{"compound": "Mn at the (10-13)[1-210] symmetric tilt grain boundary in hcp Ru", "system": "substituting for Ru, 4.5 solute atoms per nm²", "method": "DFT (PBEsol)", "magnetic moment of the Mn solute [μB]": 2.17}
{"compound": "(OH + H)/Si(100)-(2×1) (one pair per dimer, all OH on one side of the row)", "system": "O atom (in a molecule with no bond to the surface; bonded to H and C; donating an H bond to O) of intact adsorbed acetic acid, coverage 0.85 per nm²", "method": "HSE06 ΔSCF on r2SCAN+rVV10 geometries", "remark": "at best metastable, as a reacted form is lower", "binding energy E_b of the oxygen 1s level with respect to the vacuum level of the surface without adsorbates (calibrated to one measured line) [eV]": 538.11}
{"compound": "hydroxylated m-ZrO2(-111) slab carrying 4.5 bridging OH per nm²", "system": "reaction HfCp2Cl2 → Hf(C5H5)2Cl* + Cl* (HfCp2Cl2 = dichlorobis(cyclopentadienyl)hafnium), 1.33 nm² cell, gas at 10 Pa", "method": "transition-state theory on r2SCAN+rVV10", "remark": "this method missed its lab check on sticking probabilities; includes a rearrangement of the surface", "Arrhenius activation energy for reaction from the adsorbed state (250 °C) [eV]": 0.10, "log10 of the pre-exponential factor for the reaction from the adsorbed state in s⁻¹ at 250 °C": 12.3, "log10 of the rate constant from the adsorbed state in s⁻¹ at 250 °C": 11.4, "log10(r_fwd / s⁻¹) per site at 250 °C, reverse reaction neglected": 4.1}
{"compound": "Pd on Ta's site in amorphous TaN", "system": "mean over sites", "method": "RPBE on r2SCAN geometries", "remark": "not checked against measurements; a learned potential made the glass; some hops end in hardly any well; sites were chosen for an easy hop of the host's atom", "hopping barrier to a neighbouring vacant Ta site [eV]": 0.17}
{"compound": "amorphous indium gallium zinc oxide with an atomic ratio of In:Ga:Zn = 3:1:2", "system": "O atom (bonded to 3 In and 1 Ga at 2.16 to 2.24 Å), defect-free, quenched sample 4", "method": "LAK on r2SCAN geometries", "remark": "such values missed their lab check; a learned potential made the glass", "C_Q(¹⁷O) [MHz]": 3.76}
{"compound": "gaseous SnOCl2", "system": "name: dichlorooxotin", "method": "binary-encounter-Bethe (BEB) theory on Hartree-Fock orbitals with an ωB97M-V threshold", "remark": "not checked against measurements", "position of the maximum in the electron ionisation cross-section [eV]": 74}
{"compound": "Hf-for-Ti substitution at the (100) 180° domain wall of tetragonal BaTiO3", "system": "with a and b clamped to SrTiO3, charge 0, defect at (0.5, 0.5, 0.5) of the non-polar parent's cell, one defect per 65 Å² of wall", "method": "LDA on r2SCAN+rVV10 geometries", "remark": "not checked against measurements", "defect–wall interaction energy, with attraction counted as positive [eV]": 0.024, "absolute value of the defect energy difference between the two domains [eV]": 0.000}
{"compound": "heavily N-doped 4H-SiC (P6_3mc) with 6.25% substitution on the C sublattice (3.0×10²¹ cm⁻³)", "system": "periodic array of neutral dopants, site beside 4 Si (quasi-cubic), at the undoped r2SCAN lattice, site symmetry 3m, no spin-orbit coupling", "method": "TASK on r2SCAN geometries", "remark": "the same calculation in HSE06 missed its lab check; another form is close in energy, and other methods may prefer it", "m*_opt (undoped host, rigid bands, same electron concentration) [m₀]": 0.490, "unscreened plasma energy of the undoped host in the rigid-band approximation at the same electron concentration [eV]": 2.92}
{"compound": "TiPtSi", "space_group": "Pnma", "system": "r2SCAN structure, axes b < a < c", "method": "LAK", "average carrier speed at the Fermi level [×10⁵ m/s]": 2.47}
{"compound": "an O vacancy near the interface of amorphous HfO2 on amorphous In3GaZn2O8", "system": "1.1 Å into the amorphous HfO2 from interface 1, at a site bonded to 2 Hf + 1 Zn, Fermi level at the VBM of amorphous In3GaZn2O8, against O2 molecules", "method": "DFT (r2SCAN)", "remark": "one site in one model; not checked against measurements", "defect formation energy in charge state 0 [eV]": 4.93}
{"compound": "InGaZnO4", "space_group": "P2/m", "system": "N on O's site next to Sn on Ga's site, Ga and Zn ordered in rows, charge +1, spin 1/2, on the O site with 2 Ga and 2 Zn at a mean 2.03 Å, about C1 symmetry, nucleus: Ga with 4 O at 1.86 to 2.23 Å and 1 N at 1.92 Å, 1.92 Å from the atom with the most spin", "method": "hybrid DFT (HSE06)", "e²qQ/h for ⁶⁹Ga [MHz]": 17.9, "quadrupole asymmetry parameter": 0.19, "atomic spin population (Voronoi partitioning) [electrons]": -0.008, "site-projected net spin of s character (PAW sphere) [electrons]": -0.006, "p-orbital spin population in the atom's PAW sphere [electrons]": -0.009, "N_d↑ − N_d↓ in the atom's PAW sphere [electrons]": 0.003}
{"compound": "cobalt (Co)", "space_group": "P63/mmc", "system": "cleavage along a (0001) plane doped with Ge at Co sites, 4.78 Ge per nm² or 1 per 4 primitive cells of the plane, neutral cell, cut between atomic planes 1.98 Å apart", "method": "r2SCAN+rVV10 on rescaled PBEsol geometries", "remark": "not checked against measurements", "change in the work of rigid separation from the pure host value, per germanium atom [eV]": -1.20, "ideal cleavage strength (rigid separation, estimated at the opening where the PBEsol stress peaks) [GPa]": 30.0, "relative shift of the maximum traction from the pure-crystal value, estimated at the opening of maximum traction in PBEsol [%]": -18.7}
{"compound": "baddeleyite-type hafnium oxide", "system": "Si-vacancy pair (Si_Hf–V_O), charge 0, on the O site with 3 Hf at 2.04 to 2.14 Å, atom: Hf with 6 O at 2.01 to 2.16 Å, 2.2 Å from the defect", "method": "HSE06 ΔSCF on r2SCAN geometries", "remark": "such values missed their lab check, which had only other elements; the frozen core may make Hf's shifts 10 to 20% too large", "Hf 4f BE shift vs. pristine crystal [eV]": 0.26}
{"compound": "PbF2⁻ formation by electron attachment to gas-phase PbF3 with loss of a neutral fluorine atom", "method": "CCSD(T)//ωB97X-D3(BJ)", "remark": "not checked against measurements", "minimum energy thermochemically required for the reaction at 0 K [eV]": 0.08}
{"compound": "atomic F adsorbate/CoSi(100) (mixed Co/Si termination)", "method": "optB88-vdW//rev-vdW-DF2", "remark": "the same calculation in rev-vdW-DF2 missed its lab check on binding energies", "ΔG_ads (harmonic approximation, 200 °C, 10 Pa) [eV]": -4.01, "ΔG_ads (harmonic approximation, 300 °C, 10 Pa) [eV]": -3.80, "ΔG_ads (harmonic approximation, 400 °C, 10 Pa) [eV]": -3.59}
{"compound": "gas-phase ion-pair formation e⁻ + SiH2(NEt2) → SiH2⁻ + NEt2⁺ (rearranged) + e⁻", "method": "PBE0-D3(BJ)//ωB97X-D3(BJ)", "remark": "not checked against measurements", "minimum energy thermochemically required for the reaction at 0 K [eV]": 6.95}
{"compound": "gallium and tantalum co-doped tetragonal-phase Hf0.5Zr0.5O2 (P42/nmc), at 6.25% and 6.25% of cation sites, respectively", "system": "stress-free, one quasi-random Hf14Zr14Ga2Ta2O64 cell", "method": "r2SCAN+rVV10", "remark": "not checked against measurements; the tetragonal cell is distorted, and is tetragonal only on average; the cell is held, and may deform if free", "mean high-frequency relative permittivity": 4.89}
{"compound": "anatase TiO2 co-doped with 1 La substituting for Ti and 1 interstitial H per 8 formula units", "system": "lowest arrangement found, stress-free, space group P1", "method": "DD-PBE0 on r2SCAN+rVV10 geometries", "remark": "not checked against measurements", "theoretical bandgap [eV]": 4.00}
{"compound": "amorphous Si3N4 with surface densities of 4.3 NH2 and 4.3 NH per nm²", "system": "reaction N-H* + Ru(EtCp)2 → N-Ru(EtCp)* + EtCpH (Ru(EtCp)2 = bis(ethylcyclopentadienyl)ruthenium) at a full inhibitor layer of 2,2,6,6-tetramethyl-3,5-heptanedione (enol) (bound by Hthd + NH2* → C11H19O2* + NH3; 1.7 per nm²), 1.16 nm² cell, gas at 10 Pa", "method": "transition-state theory on HSE06-D3(BJ)//r2SCAN+rVV10", "remark": "not checked against measurements; from a constrained structure, not a true saddle; its edge-sharing tetrahedra may be unusually reactive; one patch of a glass that a learned potential made; the slab has a lower form; with estimated vibrations", "Arrhenius activation energy for reaction from the adsorbed state (250 °C) [eV]": 8.57, "log10 of the rate constant from the adsorbed state in s⁻¹ at 250 °C": -69.6, "log10 of the reaction probability per surface collision at 250 °C": -81.2}
{"compound": "γ-zirconium monohydride", "space_group": "P42/mmc", "system": "r2SCAN structure", "method": "r2SCAN + Boltzmann transport with a constant mean free path", "remark": "this method missed its lab check; the mean Hall coefficient's sign depends on the scattering that is assumed; the bands' parts of the mean Hall coefficient nearly cancel, so unequal scattering could change even its sign; so anisotropic that a polycrystal's value can lie far from the mean", "295 K ordinary Hall coeff. (low field, B along a, − for electrons, + for holes) [×10⁻¹⁰ m³/C]": -1.02, "normal Hall coefficient at 295 K in a weak magnetic field parallel to c (negative for n-type conduction) [×10⁻¹⁰ m³/C]": 1.69, "295 K ordinary Hall coeff. (low field, avg. over directions, − for electrons, + for holes) [×10⁻¹⁰ m³/C]": -0.118}
{"compound": "Rh⁺ production in the gas phase through e⁻ + RhS → Rh⁺ + S + 2e⁻", "method": "r2SCAN-D4//ωB97X-D3(BJ)", "remark": "not checked against measurements; an atom's spin-orbit lowering may be too small", "minimum energy thermochemically required for the reaction at 0 K [eV]": 11.51}
{"compound": "gas-phase cleavage of W(CO)5(NH3)⁺ into W(CO)4(NH3) and CO with charge retention on CO", "method": "ωB97M-V//ωB97X-D3(BJ)", "remark": "not checked against measurements; far from the other functionals", "dissociation energy D_0 [eV]": 8.77}
{"compound": "gaseous IrO2Cl⁺", "system": "doublet, cation of: chlorodioxoiridium", "method": "ωB97X-D3(BJ)", "harmonic normal-mode frequency no. 1 of 6 counted from the lowest [cm^-1]": 153, "harmonic normal-mode frequency no. 2 of 6 counted from the lowest [cm^-1]": 176, "harmonic normal-mode frequency no. 3 of 6 counted from the lowest [cm^-1]": 295, "harmonic normal-mode frequency no. 4 of 6 counted from the lowest [cm^-1]": 496, "harmonic normal-mode frequency no. 5 of 6 counted from the lowest [cm^-1]": 960, "harmonic normal-mode frequency no. 6 of 6 counted from the lowest [cm^-1]": 1122}
{"compound": "Si-O bond breaking by NH3(aq) in SiO2 modeled as a Si(OH)3-OSiH3 cluster", "system": "3 further explicit waters, etchant at 1 mol/L, associative path", "method": "LC-ωPBE-D3(BJ)/SMD//B3LYP-D4", "remark": "this method missed its lab check", "reactant-complex free energy at 25 °C, referenced to the free reactants [kJ mol⁻¹]": 23.7, "ΔG‡(TS1) vs. separated reactants (Si–N formation, 25 °C) [kJ mol⁻¹]": 55.1, "ΔG(INT) vs. separated reactants (adduct, 25 °C) [kJ mol⁻¹]": 41.0, "Gibbs free energy of TS2 (Si–O bond cleavage) relative to the separated reactants at 25 °C [kJ mol⁻¹]": 115.3, "G(product complex) − G(separated reactants) at 25 °C [kJ mol⁻¹]": 78.6}